First-principles data

- ordered AgInSe₁.₅S₀.₅ in Pc, no. 7: WC (remark: doubtful: the gap is so narrow that the bands may be inverted) reciprocal of the direction-averaged inverse hole effective mass 0.131 m_e
- Ga₂AlBAs₄ in R3m, no. 160: r2SCAN reciprocal of the direction-averaged inverse hole effective mass 0.143 m_e
- In5P3S3 in Pmm2: LDA (remark: doubtful) reciprocal of the direction-averaged inverse hole effective mass 1.119 m_e
- Ba2In2O5 in C2/m: r2SCAN (remark: doubtful) reciprocal of the direction-averaged inverse hole effective mass 1.501 m_e